DFT results

ZrCo₅ (F-43m) | mBEEF | density of states within about 0.2 eV of the Fermi energy: 0.939 states/eV per atom | spin polarization ratio near the Fermi energy: -63.40 % | largest local spin magnetic moment μ_spin: 1.910 μB
full-Heusler FeCo₂In | SCAN (remark: doubtful: it includes the strain energy of another functional's geometry) | formation energy from the elements: -0.01 eV/atom
Rb₂CaZn₂S₄ (C2/m) | TASK (remark: doubtful) | direction-averaged hole mass mh (harmonic mean): 1.099 m₀
CdNi₂Br₆ (P-31m) | DD-r2SCANH | magnetic moment per atom: 0.44 μ_B/atom
ZrGe₄SiN₈ (I-4) | PBEsol (remark: without LO-TO splitting) | highest Γ-point phonon frequency: 868 cm-1
Ir₇Ge (Fm-3m) | rVV10 (remark: doubtful: it includes the strain energy of another functional's geometry) | formation energy from the elements: 0.07 eV/atom
Ba₂MgUO₆ (Fm-3m), +2% biaxial strain in the (111) plane | r²SCAN | static εr: 21.2
Cd₂Pb₃S₃Se₂ (Imm2) | HSE06 | computed minimum vertical band gap: 1.346 eV
HgIn₄As₄Se (R3m), +2.25% shear strain between [0001] and [1-100] | PET-OMat-S+D3(BJ) (machine-learned potential) | energy relative to the unstrained structure: 0.813 meV atom⁻¹ | shear stress τ: 0.415 GPa
C₆H₉N₅Pd (P-1), at 2 GPa | HSE06+D3(BJ) | computed minimum vertical band gap: 4.550 eV
Pb₄GaVO₈ (Cmmm), at 2 GPa | PBEsol | computed minimum vertical band gap: 1.147 eV
SrV₁₀O₁₅ (Cmce), +3% uniaxial strain along [010] | MACE-MPA-0 (machine-learned potential) (remark: without LO-TO splitting) | highest Γ-point phonon frequency: 529 cm-1
ScCo₅ (P6/mmm), on the lattice of YCo5 | PBEsol | magnetic moment per atom: 1.16 μ_B/atom
PtZn₇Ag (Fmm2) | r²SCAN | bulk modulus B0: 115 GPa
YZrFeGe₂ (C2/m) | r²SCAN | V/N: 18.2 Å3/atom
Sc2SbO2 (I4/mmm) | MS-B86bl | V/N: 17.0 Å3/atom
Y3Ru2In (P4/mmm), +1% uniaxial strain along [100] | HSEsol | density of states within about 0.2 eV of the Fermi energy: 0.398 states/eV per atom | energy relative to the unstrained structure: 0.727 meV atom⁻¹ | stress along the uniaxial loading direction (positive for tension): 1.376 GPa
cubic perovskite lanthanum aluminium oxide, -2% biaxial strain in the (001) plane | GW (G₀W₀@PBE) | computed VBM–CBM gap: 4.39 eV; vs experiment: unstrained LaAlO3 (amorphous): band gap = 5.6 eV
K₂MgCl₂I₂ (I4/mmm), at 2 GPa | HSE06 | computed VBM–CBM gap: 4.93 eV
ScAsS2 (C2/c) | PET-OMAD-S (machine-learned potential) (remark: without LO-TO splitting) | highest Γ-point phonon frequency: 351 cm-1
Ni₂Pd₄Cu₃Al₃ (P3m1), on the lattice of Ni2Pd4Cu3Sn3 | r²SCAN | density of states within about 0.4 eV of the Fermi energy: 0.568 states/eV per atom
C₆H₁₄Cl₂N₂O₂Zn (P-1), at 3 GPa | r2SCAN+D3(BJ) | CBM effective mass: 3.79 m₀
EuCuAs (I41md) | PBEsol | formation energy from the elements: -0.87 eV/atom
Mg₂IrO₄ (P2/m) | r²SCAN | aggregate compressional wave velocity VP: 5.946 km/s | transverse sound velocity vt of the polycrystalline aggregate: 3.266 km/s | elastic Debye temperature θD: 494.2 K